- cubic strontium fluoride: DFT-r2SCAN calculated VBM–CBM gap 7.68 eV
- Ga2TeSe in P63mc, sheet, 4 layers: PBE+D3(BJ) (remark: doubtful) electron affinity 3.86 eV
- orthorhombic MgInAlO4 in No. 74, neutral vacancy on the indium sublattice (V(In)), supercell of 28 atoms: DFT-r2SCAN total magnetization of the cell 3 μB, largest atomic spin magnetic moment 0.445 μB
- trigonal NbWSe2Te2 in No. 156, neutral vacancy on the tellurium sublattice (V(Te)) (next to 3 Nb), supercell of 24 atoms: PBE+D3(BJ) (remark: doubtful) near-Fermi-level density of states (DOS, window half-width ≈ 0.4 eV) 0.269 states/eV per atom
- 2H-SnS2 in P-3m1, sheet, 3 layers: r2SCAN+rVV10 electron affinity 5.20 eV [experiment: SnS2 (P-3m1): electron affinity 4.16 eV (single crystal, 300 K, slight surface contamination, possible band bending, XPS and IPES)]
- orthorhombic Pt4Ag4MgPb3 in No. 25: LAK calculated VBM–CBM gap 0.00 eV
- hexagonal WTiC2 in No. 187: DFT-PBEsol near-Fermi-level density of states (DOS, window half-width ≈ 0.2 eV) 0.364 states/eV per atom, ⟨v_F⟩ 6.143 10⁵ m/s
- rhombohedral nickel monoxide (NiO) in No. 166: rSCAN largest atomic spin magnetic moment 1.535 μB [experiment: ordered moment 1.8 μB (NaCl type, rhombohedrally distorted, for Ni)]
- hexagonal CaAgGe in No. 189: TPSS near-Fermi-level density of states (DOS, window half-width ≈ 0.4 eV) 0.532 states/eV per atom
- trigonal BeMgO2(11-20) surface in No. 156, film thickness 4.5 Å: DFT-PBE calculated VBM–CBM gap 3.26 eV
- TiNbRu2, (110) film, about 9 Å thick: DFT-r2SCAN (remark: doubtful) near-Fermi-level density of states (DOS, window half-width ≈ 0.2 eV) 0.663 states/eV per atom
- CsKMnH6 in F-43m, neutral Cs vacancy, 36-atom cell: DFT-HSE06 calculated maximum bandgap in the neighbourhood of the Fermi energy 4.145 eV, calculated electronic gap between occupied and empty levels 0.000 eV, total magnetization of the cell 13 μB, largest atomic spin magnetic moment 3.215 μB